La5RhZn2 (space group Pbam) by DFT-r2SCAN → rhodium electric field gradient (V_zz) 23.0 ×10²¹ V/m², quadrupole asymmetry parameter for rhodium 0.26, zinc electric field gradient (V_zz) 3.40 ×10²¹ V/m², quadrupole asymmetry parameter for zinc 0.25, Zn NQCC (absolute value) 10.0 MHz, frequency of the uppermost Zn NQR line 2.97 MHz
BiInY (space group I4/mmm) by r²SCAN+rVV10 → bismuth electric field gradient (V_zz) 19.7 ×10²¹ V/m², quadrupole asymmetry parameter for bismuth 0.00, Bi NQCC (absolute value) 201 MHz, frequency of the uppermost Bi NQR line 33.4 MHz